DFT results

CaHfBi2 (space group C2/m, No. 12) by DFT (PBEsol) => volume 28.7 Å³ per atom
Ga3AlAs4 (space group Cm) by r2SCAN meta-GGA => mean distance from the As site to its 4 nearest neighbours 2.467 Å